tetragonal RbTlClBr (P4/mmm), Cl_Br^0 defect, pure-element reservoirs, 32-atom supercell / PBEsol / E_f: -0.28 eV
Mg2La3Al7 (R-3m), neutral La vacancy (20-fold site), 48-atom cell, from the pure elements / PET-OMAD-S (machine-learned potential) / E_f: 1.98 eV
Nb3Ru4Cu (I4/mmm), neutral Cu-on-Nb antisite (14-fold site), 32-atom cell, from the pure elements / HSE06 (remark: doubtful: it includes the strain energy of another functional's geometry) / E_f: 1.88 eV
triclinic PdAg2F5 (P-1), v_Ag^0 defect, pure-element reservoirs, 32-atom supercell / mBEEF (remark: doubtful: it includes the strain energy of another functional's geometry) / E_f: 0.51 eV
orthorhombic Ba2CdBi2 (Cmc21), v_Cd^0 defect, pure-element reservoirs, 30-atom supercell / PBEsol / E_f: 1.64 eV
rhombohedral GaAl3As2Sb2 (R3m), v_Al^0 defect (site 3 of 3), pure-element reservoirs, 32-atom supercell / LAK (remark: doubtful: it includes the strain energy of another functional's geometry) / E_f: 2.49 eV
tetragonal RhPt2Cu5 (I4/mmm), Rh_Cu^0 defect (next to 6 Cu, 4 Pt and 2 Rh), pure-element reservoirs, 32-atom supercell / r2SCAN / E_f: 0.22 eV
orthorhombic V2Fe3Pt3 (Pmmm), Pt_V^0 defect, pure-element reservoirs, 32-atom supercell / r2SCAN (remark: doubtful) / E_f: 0.59 eV
monoclinic Cd6S5Se (C2), v_S^0 defect (site 1 of 3), pure-element reservoirs, 36-atom supercell / PBEsol (remark: doubtful: it relaxed to a cell whose proportions differ from the given one's by over 8%) / E_f: 2.68 eV
LiAl5O8 (P4332), neutral O vacancy (next to 3 Al and 1 Li), 56-atom cell, from the pure elements / HSE06 (remark: doubtful: it includes the strain energy of another functional's geometry) / E_f: 6.98 eV
La6IrP2Se3 (P-1), neutral La interstitial, 36-atom cell, from the pure elements / PET-OMat-S (machine-learned potential) / E_f: 3.46 eV
tetragonal Mn2Au9Ag (P4/mmm), H_i^0 defect, pure-element reservoirs, 24-atom supercell / r2SCAN (remark: not the ground state) / E_f: 1.00 eV